Computed values

Q: What does DFT-PBEsol give for Cd incorporated on the Al sublattice (site 2 of 2) in tetragonal InGaAl2P4 (I-4) (1/10 substitution)?
A: The substitutional energy is 1.86 eV.

Task: estimate the r2SCAN-L result for Ir incorporated on the Rh sublattice in tetragonal Rh2ZnGe (P4/mmm) (1/16 substitution) (remark: doubtful: it includes the strain energy of another functional's geometry).
Answer: substitutional energy 0.53 eV

Q: What does PET-MAD-S 1.6 (machine-learned potential) give for Ge incorporated on the Au sublattice in tetragonal CuAuO2 (I4122) (1/8 substitution)?
A: The substitutional energy is -4.25 eV.

Q: What does DFT (r2SCAN) give for N substituting for O (site 5 of 5) in Ba2NiTe4O10Cl2 (P-1) (1 in 20)?
A: The substitutional energy is 4.22 eV.

Q: What does MACE-MPA-0 (machine-learned potential) give for Hf incorporated on the Ti sublattice in tetragonal TiRhCu2 (I4/mmm) (1/9 substitution)?
A: The substitutional energy is -0.36 eV.

Task: estimate the BEEF-vdW result for Ag substituting for In in Y3Rh3In2 (P63/mcm) (1 in 8) (remark: doubtful: it includes the strain energy of another functional's geometry).
Answer: substitutional energy 0.59 eV

Task: estimate the DFT-PBEsol result for Mo incorporated on the Ti sublattice (site 2 of 2) in monoclinic Ti3C2N (C2/m) (1/15 substitution).
Answer: substitutional energy 1.99 eV

Task: estimate the DFT (LDA) result for Cu substituting for Ga (site 2 of 3) in Ga7Te10 (R32) (1 in 14) (remark: doubtful: it includes the strain energy of another functional's geometry).
Answer: substitutional energy 0.60 eV